Calculated properties

single gas-phase pair of neutral Ne and Se atoms, lowest electronic state found, relative to the separated-atom limit | scalar-relativistic r²SCAN (remark: not checked against measurements) | V(r = 1 Å): 51.70 eV | V(r = 1.1 Å): 32.02 eV | V(r = 1.2 Å): 20.34 eV | V(r = 1.3 Å): 13.26 eV | V(r = 1.4 Å): 8.889 eV | V(r = 1.5 Å): 6.156 eV
single gas-phase pair of neutral Fe and Br atoms, lowest electronic state found, relative to the separated-atom limit | scalar-relativistic ωB97M-V (remark: not checked against measurements) | V(r = 0.6 Å): 827.9 eV | V(r = 0.7 Å): 487.1 eV | V(r = 0.8 Å): 291.2 eV | V(r = 0.9 Å): 175.2 eV | V(r = 1 Å): 107.3 eV | V(r = 1.1 Å): 67.32 eV